Q: What does PBEsol give for a single Cu adatom at a B step (with a triangular microfacet) of Cu(111) (remark: the same calculation in r2SCAN+rVV10 missed its lab check on metal adatoms)?
A: The atomic adsorption energy at the ascending step edge, relative to the free atom (negative if bound) is -3.803 eV.

Q: What does PBEsol give for a single Rh adatom at a B-type step on Rh(111) with 50% Ru in the edge row, at every other site (remark: the same calculation in r2SCAN+rVV10 missed its lab check on metal adatoms; the added element's arrangement is assumed)?
A: The atomic adsorption energy at the ascending step edge, relative to the free atom (negative if bound) is -6.175 eV.